We ran MACE-MPA-0 (machine-learned potential) on CsLaMo2O8 (P-3m1) and found that its Voigt–Reuss–Hill shear modulus is 13.20 GPa, its VRH Young's modulus is 32.95 GPa, its elastic stiffness c11 is 50.91 GPa, its elastic stiffness c12 is 20.57 GPa, its elastic stiffness c13 is 11.98 GPa and its elastic stiffness c33 is 23.64 GPa.